Calculated properties

We ran r2SCAN+rVV10 on a sheet of MoS2 (+1% biaxial strain in its plane) and found that its WF is 6.0 eV.

Experimentally, unstrained MgO (Fm-3m) has a band gap of 7.83 eV. When h-MgO (P63/mmc) (+2.25% uniaxial strain along [0001], other dimensions held) is calculated with PBE, the theoretical Eg is 3.1 eV.

When Ge5SiN8 (F-43m) is calculated with LDA (remark: doubtful: it includes the strain energy of another functional's geometry), the E_f is -0.6 eV/atom.

When HgCd₂Te₃ (No. 119) (-2.4% isotropic strain within the (001) plane) is calculated with PET-OMAD-S (machine-learned potential) (remark: without LO-TO splitting), the top zone-centre optical mode is 153 cm⁻¹.